{"formula": "Sn₃S₂Se₄", "sg": "#164", "case": "biaxially strained by +3% in the (0001) plane", "xc": "HSE06+D3", "calculated band gap [eV]": 1.55}